Computed values

According to HSEsol, a (100) slab of Cd₂STe (space group Pmn2₁) (13.1 Å thin film) has an ionization potential of 6.13 eV.

At the mBEEF level, a neutral Ga vacancy (site 4 of 7) in InGa7As3Sb5 (space group Pm) (32-atom cell, from the pure elements) (remark: doubtful: it includes the strain energy of another functional's geometry) shows a formation energy of 2.22 eV.

At the DFT (PBEsol) level, a neutral O vacancy (V(O)) (4-fold site) in NaBiTi₂O₆ (BNT) (space group P4mm) (30-atom host supercell) shows a largest shift of a host atom of 0.725 Å.

According to DFT (r2SCAN), M-fergusonite terbium orthoniobate (remark: doubtful: it includes the strain energy of another functional's geometry) has a formation energy of -3.50 eV per atom.